Calculated properties

formula; system; theory; remark; activation energy from the adsorbed reactant [eV]
Si₂H₆* → 2 SiH₃* on O-precovered Ru(0001) (5.9 O/nm²); 1.02 nm² cell; optB88-vdW//rev-vdW-DF2; "the same calculation in rev-vdW-DF2 missed its lab check on clean surfaces' barriers; an adsorbate has partly split; it may split as it lands"; 0.55